Within HSE06, Hf$_2$TiS$_6$ (C2/m, #12) (carriers: electrons) is found to have an electron mass in HSE06, in the lightest direction of 0.34 mₑ, an electron mass in HSE06, in the heaviest direction of 3.47 mₑ, an assured density-of-states mass of the electrons in HSE06 of 1.41 mₑ, a complexity factor of the electrons in HSE06 of 3.1, an assured complexity factor of the electrons in HSE06 of 2.5 and a least vertical distance from the electrons' band to the next, near its edge, in HSE06 of 0.37 eV.

Sc$_2$GeSe$_4$ (R$\bar{3}$m, #166) was studied in HSE06, where its least vertical distance from the electrons' band to the next, near its edge, in HSE06, up to 5 eV equals 0.16 eV and its limited density-of-states mass of the electrons in HSE06 equals 0.34 mₑ.